Simulation summary

[ωB97M-V/SMD//B3LYP-D4] cleavage of the Ge-H bond in GeH(GeH3)2-H (Ge cluster model) by aqueous HF2⁻, 6 further explicit waters, etchant at 1 mol/L, direct path with no adduct (remark: this method missed its lab check): Gibbs energy of the reactant complex relative to the separated reactants (25 °C) = 31.5 kJ/mol, Gibbs energy of the transition state relative to the separated reactants (Ge-F forms, Ge-H breaks and H transfer, 25 °C) = 135.9 kJ/mol, Gibbs energy of the product complex relative to the separated reactants (25 °C) = 21.4 kJ/mol
[r2SCAN-D4/SMD//B3LYP-D4] hydrolysis of the Si–O bond in the SiO2 cluster model Si(OH)3-OSiH3 by H2O in aqueous solution, 4 further explicit waters, in pure water, associative path (remark: this method missed its lab check): Gibbs energy of the reactant complex relative to the separated reactants (25 °C) = 4.4 kJ/mol, Gibbs energy of the first transition state relative to the separated reactants (Si-O forms and 2 H transfers, 25 °C) = 68.7 kJ/mol, Gibbs energy of the first intermediate relative to the separated reactants (adduct, 25 °C) = 66.9 kJ/mol, Gibbs energy of the second intermediate relative to the separated reactants (adduct, 25 °C) = 69.5 kJ/mol, Gibbs energy of the product complex relative to the separated reactants (25 °C) = 18.7 kJ/mol